Simulation summary

With HSE06 hybrid DFT, we obtain for tetragonal Ag2HgO2 [P43212] a static dielectric constant of 7.5.

With vdW-DF-cx, we obtain for trigonal InS [P3m1] a heat of formation of -0.41 eV/atom. When InS (Pnnm) is measured, the formation enthalpy is -33 kcal/mol, or -0.716 eV/atom (298 K).